{"compound": "the second intermediate in the aqueous cleavage of the Mo-O bond of MoO2(OH)-OMoO2OH (a cluster model of MoO3) by HF2⁻", "system": "6 further explicit waters, etchant at 1 mol/L, a path on which the metal first binds the new group; at this point: with the bond whole and a new group other than water on the metal", "method": "ωB97M-V/SMD//B3LYP-D4", "WBI(Mo–O_leaving)": 0.69, "IAO atomic charge at the Mo centre [e]": 1.94, "q_IAO(leaving O) [e]": -0.82}